{"formula": "Er5Sb3 (erbium antimonide)", "sg": "Pnma, No. 62", "case": "recoil-free γ-ray resonance absorption by antimony-121", "xc": "r2SCAN+rVV10", "average isomer shift relative to InSb [mm/s]": 1.83}
{"formula": "CmSb3O9", "sg": "Cmcm, No. 63", "case": "recoil-free γ-ray resonance absorption by antimony-121", "xc": "r2SCAN", "average isomer shift relative to InSb [mm/s]": 8.38}
{"formula": "P2Sb2TiZr3", "sg": "P3m1, No. 156", "case": "recoil-free γ-ray resonance absorption by antimony-121", "xc": "r2SCAN", "average isomer shift relative to InSb [mm/s]": 1.18}
{"formula": "Y5Sb3 (yttrium antimonide)", "sg": "Pnma, No. 62", "case": "recoil-free γ-ray resonance absorption by antimony-121", "xc": "r2SCAN+rVV10", "average isomer shift relative to InSb [mm/s]": 1.76}
{"formula": "Ba4Sr2Y3Sb3O18", "sg": "P1", "case": "121Sb Mössbauer spectrum", "xc": "r2SCAN", "average isomer shift relative to InSb [mm/s]": 8.41}
{"formula": "FO4Sb3", "sg": "Cc, No. 9", "case": "recoil-free γ-ray resonance absorption by antimony-121", "xc": "r2SCAN+rVV10", "average isomer shift relative to InSb [mm/s]": -3.95}
{"formula": "SrMnSb2 (strontium manganese antimonide)", "sg": "P4/nmm, No. 129", "case": "recoil-free γ-ray resonance absorption by antimony-121", "xc": "r2SCAN+rVV10", "average isomer shift relative to InSb [mm/s]": 0.05}
{"formula": "Sr2AcPaSb4 (strontium actinium protactinium antimonide)", "sg": "P2/m, No. 10", "case": "recoil-free γ-ray resonance absorption by antimony-121", "xc": "r2SCAN+rVV10", "average isomer shift relative to InSb [mm/s]": 1.00}
{"formula": "AgO5SbSi", "sg": "Pnna, No. 52", "case": "recoil-free γ-ray resonance absorption by antimony-121", "xc": "r2SCAN", "average isomer shift relative to InSb [mm/s]": 9.07}
{"formula": "Br3CaO4Sb3", "sg": "I4mm, No. 107", "case": "recoil-free γ-ray resonance absorption by antimony-121", "xc": "r2SCAN+rVV10", "average isomer shift relative to InSb [mm/s]": -7.17}
{"formula": "La4Au3Sb8 (lanthanum gold antimonide)", "sg": "P-4m2, No. 115", "case": "recoil-free γ-ray resonance absorption by antimony-121", "xc": "r2SCAN+rVV10", "average isomer shift relative to InSb [mm/s]": -0.40}
{"formula": "Zr2TiPt4Sb4 (zirconium titanium platinum antimonide)", "sg": "I-42m, No. 121", "case": "recoil-free γ-ray resonance absorption by antimony-121", "xc": "r2SCAN", "average isomer shift relative to InSb [mm/s]": 1.69}
{"formula": "Ba2Sb3", "sg": "Immm", "case": "121Sb Mössbauer spectrum", "xc": "r2SCAN+rVV10", "average isomer shift relative to InSb [mm/s]": -1.31}
{"formula": "Sr2MnRh4Sb3 (strontium manganese rhodium antimonide)", "sg": "P-4m2, No. 115", "case": "recoil-free γ-ray resonance absorption by antimony-121", "xc": "r2SCAN", "average isomer shift relative to InSb [mm/s]": 1.93}
{"formula": "CoRuSb4", "sg": "P2/m", "case": "121Sb Mössbauer spectrum", "xc": "r2SCAN", "average isomer shift relative to InSb [mm/s]": -0.21}
{"formula": "Cs6GaSb3 (cesium gallium antimonide)", "sg": "P21/m, No. 11", "case": "recoil-free γ-ray resonance absorption by antimony-121", "xc": "r2SCAN+rVV10", "average isomer shift relative to InSb [mm/s]": 0.68}
{"formula": "Na3SrEu2Sb3", "sg": "Amm2", "case": "121Sb Mössbauer spectrum", "xc": "r2SCAN+rVV10", "average isomer shift relative to InSb [mm/s]": 1.47}
{"formula": "CuOSSb", "sg": "Pbcm, No. 57", "case": "recoil-free γ-ray resonance absorption by antimony-121", "xc": "r2SCAN", "average isomer shift relative to InSb [mm/s]": -5.96}
{"formula": "BiLa4Sb2Te", "sg": "P2/m, No. 10", "case": "recoil-free γ-ray resonance absorption by antimony-121", "xc": "r2SCAN+rVV10", "average isomer shift relative to InSb [mm/s]": 1.15}
{"formula": "La2Ir3Sb4 (lanthanum iridium antimonide)", "sg": "Pnma, No. 62", "case": "recoil-free γ-ray resonance absorption by antimony-121", "xc": "r2SCAN", "average isomer shift relative to InSb [mm/s]": 1.35}
{"formula": "Ba2MgAg3Sb4 (barium magnesium silver antimonide)", "sg": "P-4m2, No. 115", "case": "recoil-free γ-ray resonance absorption by antimony-121", "xc": "r2SCAN+rVV10", "average isomer shift relative to InSb [mm/s]": -0.02}
{"formula": "YScSb2 (yttrium scandium antimonide)", "sg": "P4/mmm, No. 123", "case": "recoil-free γ-ray resonance absorption by antimony-121", "xc": "r2SCAN+rVV10", "average isomer shift relative to InSb [mm/s]": 1.34}
{"formula": "SrSbAs", "sg": "Cmm2", "case": "121Sb Mössbauer spectrum", "xc": "r2SCAN+rVV10", "average isomer shift relative to InSb [mm/s]": -1.27}
{"formula": "BaMg2Sb2 (barium magnesium antimonide)", "sg": "Pnma, No. 62", "case": "recoil-free γ-ray resonance absorption by antimony-121", "xc": "r2SCAN+rVV10", "average isomer shift relative to InSb [mm/s]": 1.51}